Calculated properties

tetragonal YCu₄Al₂ (No. 139), Au_Cu center, 1 in every 16 substituted / mBEEF / density of states within about 0.4 eV of the Fermi level 0.347 states/eV per atom
tetragonal Ca₂Pd₄ZnSb₃ (No. 115), V_Sb⁰ center (4-fold site), 30 atoms per supercell / DFT-r2SCAN / density of states within about 0.4 eV of the Fermi level 0.491 states/eV per atom
orthorhombic Ti₅NbRu₆ (No. 71), V_Ti⁰ center (site 2 of 3), 24 atoms per supercell / HISS / density of states within about 0.4 eV of the Fermi level 0.186 states/eV per atom
perovskite GdNiO₃ (No. 62) / DFT-PBEsol / density of states within about 0.4 eV of the Fermi level 0.334 states/eV per atom / spin polarisation near the Fermi level -7.81 % / largest spin moment on one atom 6.856 μB
A15 V₃Pd, Hf_V center, 1 in every 24 substituted / DFT-HSE06 / density of states within about 0.4 eV of the Fermi level 0.826 states/eV per atom
triclinic Ge₂SnSi₂C₃ (No. 1) / DFT-PBEsol / density of states within about 0.4 eV of the Fermi level 0.174 states/eV per atom / energy of mixing from Ge2Si3C3 and Ge2Sn3C3 in the Pm structure 34.33 meV/atom
monoclinic ordered CoSn₀.₅Ge₀.₅ (No. 14) / DFT-r2SCAN / density of states within about 0.4 eV of the Fermi level 0.762 states/eV per atom
tetragonal Sr₂Pd₄ZnP₃ (No. 115) / r²SCAN+rVV10 / density of states within about 0.4 eV of the Fermi level 0.442 states/eV per atom
orthorhombic Ti₅C₂N₃ (No. 71) / BEEF-vdW / density of states within about 0.4 eV of the Fermi level 0.368 states/eV per atom
tetragonal VPd₃Au₁₂ (No. 123), Co_Pd center (site 2 of 2), 1 in every 6 substituted / DFT-r2SCAN / density of states within about 0.4 eV of the Fermi level 0.447 states/eV per atom / spin polarisation near the Fermi level 20.41 % / net spin moment of the cell 8.319 μB / largest spin moment on one atom 2.652 μB
trigonal TiNbCAs (No. 164) / DFT-HSE06 / density of states within about 0.4 eV of the Fermi level 0.209 states/eV per atom
rhombohedral Ga₄AlPSb₄ (No. 160) / DFT (LDA) / density of states within about 0.4 eV of the Fermi level 0.057 states/eV per atom